DFT results

Ta(110) with 4.9 Cl per nm² on its terrace, etch step *TaO + *Cl → TaOCl(g) (the Ta is an adatom, and takes Cl from the terrace), 1.23 nm² cell by r2SCAN+rVV10 (remark: other bonds change too) => q_Bader(Ta, reacting atom) at the TS 0.58 e, q_Bader(Cl, reacting atom) at the TS -0.73 e